r²SCAN predicts that Si3Ge6C [R3m] has a V/N of 20 Å^3/atom.

PET-OMat-S (machine-learned potential) predicts that In4HgTe3 [P2/c] has a G_Hill of 7.43 GPa, an E_Hill of 20.51 GPa, a polycrystalline Poisson's ratio ν (Hill average) of 0.379, a longitudinal acoustic velocity (polycrystalline average) of 2.348 km/s, a transverse wave speed cT in a polycrystalline solid of 1.036 km/s and a Debye temperature from elastic wave velocities of 110.5 K.

GGA-PBEsol gives Ti2TaCu [I4/mmm] a V/N of 16 Å^3/atom.

GGA-PBEsol predicts that BaSrSnS4 [P2_1/m] has a harmonic mean of the directional hole effective masses of 0.547 mₑ.